Simulation summary

When LaAl<sub>2</sub>In<sub>3</sub>Te<sub>6</sub> in Cm is calculated with r2SCAN, the mixing energy relative to LaInTe<sub>2</sub> and AlInTe<sub>2</sub> in the R3m structure is 44.84 meV atom⁻¹.